Crystal, Case, Theory, Remark, "Forward barrier E_a,fwd, referenced to the adsorbed reactant [eV]"
reaction SiH3SiH2SiH2* → SiH3SiH2* + SiH2* on Si/Ti-terminated C54-TiSi2(131) (axes a < b < c), -, r2SCAN+rVV10//rev-vdW-DF2, "the same calculation in rev-vdW-DF2 missed its lab check; a bond is so stretched that an adsorbate may be little more than its pieces; the barrier may be too low, as DFT didn't follow the whole path", 0.81
the reaction Al(acac)Cl* → Al(acac)* + Cl* on Al-terminated θ-CuAl2(001), acac: acetylacetonate, rev-vdW-DF2, this method missed its lab check; the surface itself rearranges, 0.89